Formula, System, Functional, Remark, Shortest N–Si bond [Å], Longest N-Si bond distance [Å]
bare (101̄0) β-Si₃N₄, "surface N atom (bonded to 4 Si; 1.9 Å below the adsorbate-free surface's top heavy atom) beside intact adsorbed BCl3, adsorbed at an areal density of 0.76/nm²", r2SCAN+rVV10, "at best metastable, as a reacted form is lower; a bond of the surface opens", 1.84, 2.07